Calculated properties

| compound | space group | system | method | remark | E_surf [J m-2] |
|---|---|---|---|---|---|
| Mn4Fe3Al2 | P-1 | (023) surface | r2SCAN meta-GGA | perhaps lowered by a distortion | 1.87 |